First-principles data

Formula	Space group	Theory	Imaginary part of the interband dielectric function at 0.5 eV	Imaginary part of the interband dielectric function at 0.75 eV	Imaginary part of the interband dielectric function at 1 eV	Imaginary part of the interband dielectric function at 1.25 eV	Imaginary part of the interband dielectric function at 1.5 eV	Imaginary part of the interband dielectric function at 2 eV
AlCu2Mg	P6_3/mmc	r²SCAN	19	16	9.7	8.3	14	30